r²SCAN+rVV10 gives ZnMe2 adsorbed on bare Co(0001) (coverage 1.19 per nm², intact) (remark: at best metastable, as a reacted form is lower in r2SCAN+rVV10) a shortest Zn(adsorbate)-Co(surface) bond length of 2.51 angstrom, a shortest C(adsorbate)-Co(surface) bond length of 2.07 angstrom, a maximum adsorption-induced Zn–C bond length change of 0.249 angstrom and a maximum adsorption-induced C–H bond length change of 0.025 angstrom.
r²SCAN+rVV10 predicts that ZnEt2 adsorbed on bare CoSi2(111), ending in a Si-Co-Si trilayer (coverage 0.91 per nm², reacted: split into ZnC2H5 (on Co and Si) and C2H5 (on Si), 1 Zn-C bond opened) has a shortest Zn(adsorbate)-Co(surface) bond length of 2.78 angstrom, a shortest Zn(adsorbate)-Si(surface) bond length of 2.53 angstrom and a shortest C(adsorbate)-Si(surface) bond length of 1.91 angstrom.